According to DFT (PBEsol), a (10-11) slab of Rh-Pd compound RhPd4 (R-3m) (7.1 Å thick layer) has a surface formation energy of 2.1 J/m².

At the DFT (PBEsol) level, a (11-20) slab of TaZr3C2N2 (R-3m) (6.4 Å thick layer) shows a surface formation energy of 3.3 J/m².

According to r2SCAN meta-GGA, a (100) slab of Ba-Zn-Al compound BaZnAl3 (I-4m2) (8.9 Å thick layer) has a surface formation energy of 0.9 J/m².

According to MS-PBEl, a (100) slab of CdAg2SiTe4 (I-42m) (12.5 Å thick layer) (remark: doubtful: it includes the strain energy of another functional's geometry) has a surface formation energy of 0.3 J/m².

According to r2SCAN meta-GGA, the (110) surface of Ti4MoCo3 (P4/mmm) (4.3 Å film) has a surface formation energy of 2.2 J/m².

At the DFT (PBEsol) level, the (100) surface of FrNa2AsS4 (I-42m) (7.2 Å film) shows a surface formation energy of 0.2 J/m².

According to HSE06 hybrid DFT, the (010) surface of Co2Ag3Al3 (Cm) (4.3 Å film) (remark: doubtful: it includes the strain energy of another functional's geometry) has a surface formation energy of 1.3 J/m².

At the HSE06 hybrid DFT level, a (100) slab of rubidium nickel chloride (Rb2NiCl5) (I4mm) (17.6 Å thick layer) shows a surface formation energy of 0.1 J/m².

At the HSE06 hybrid DFT level, the (100) surface of CoAuCu4Sn6 (C2/m) (12.5 Å film) (remark: doubtful: it includes the strain energy of another functional's geometry) shows a surface formation energy of 1.0 J/m².

At the PET-OMAD-S (machine-learned potential) level, a (110) slab of Ge3Se4 (C2/m) (14.3 Å thick layer) shows a surface formation energy of 0.2 J/m².

According to r²SCAN+D3(BJ)-ATM, a (010) slab of Zn4MgSe4Te (Imm2) (6.1 Å thick layer) (remark: doubtful: it includes the strain energy of another functional's geometry) has a surface formation energy of 0.5 J/m².

According to r²SCAN-L, a (10-10) slab of Ti-Ta compound Ti5Ta (P-62m) (8.7 Å thick layer) (remark: doubtful: it includes the strain energy of another functional's geometry) has a surface formation energy of 2.0 J/m².

According to r2SCAN meta-GGA, a (11-20) slab of Sr2AsCl (R-3m) (8.9 Å thick layer) has a surface formation energy of 0.7 J/m².

At the PET-OMat-S (machine-learned potential) level, a (110) slab of Sc-Au-Ag compound ScAuAg (I4mm) (9.9 Å thick layer) shows a surface formation energy of 1.0 J/m².

At the DFT-LDA level, a (11-20) slab of AlGa2B2As5 (R3m) (5.6 Å thick layer) (remark: doubtful: it includes the strain energy of another functional's geometry) shows a surface formation energy of 0.8 J/m².

At the HSE03 level, a (001) slab of pseudobrookite TiSc2O5 (5.0 Å thick layer) (remark: doubtful: it includes the strain energy of another functional's geometry) shows a surface formation energy of 1.5 J/m².

According to PBEsol+D3(BJ), a (10-11) slab of Ba-Zn-In compound Ba4Zn2In (R-3m) (9.8 Å thick layer) (remark: doubtful: it includes the strain energy of another functional's geometry) has a surface formation energy of 0.5 J/m².

At the HSE06 hybrid DFT level, the (110) surface of Pt2Ni3 (I4/mmm) (7.6 Å film) (remark: doubtful: it includes the strain energy of another functional's geometry) shows a surface formation energy of 1.7 J/m².

According to PET-OMat-S (machine-learned potential), a (001) slab of barium silicide (Ba2Si) (Pnma) (19.9 Å thick layer) has a surface formation energy of 0.3 J/m².

According to r²SCAN+D3(BJ)-ATM+SOC, a (100) slab of ordered InP0.25As0.75 (Pmn21) (4.3 Å thick layer) (remark: doubtful: it includes the strain energy of another functional's geometry) has a surface formation energy of 0.6 J/m².

At the MACE-MPA-0 (machine-learned potential) level, a (100) slab of Zr-Ti-Nb compound ZrTi3Nb3 (P21/m) (13.3 Å thick layer) shows a surface formation energy of 1.9 J/m².

At the SevenNet-0 (machine-learned potential) level, the (010) surface of Ti2W (P21/m) (11.2 Å film) shows a surface formation energy of 2.3 J/m².

At the BEEF-vdW level, a (100) slab of Pd-Cu compound Pd3Cu7 (C2/m) (19.3 Å thick layer) (remark: doubtful: it includes the strain energy of another functional's geometry) shows a surface formation energy of 1.5 J/m².

At the HSE06 hybrid DFT level, a (0001) slab of Ru-Rh compound RuRh3 (P63/mmc) (6.5 Å thick layer) (remark: doubtful: it includes the strain energy of another functional's geometry) shows a surface formation energy of 2.4 J/m².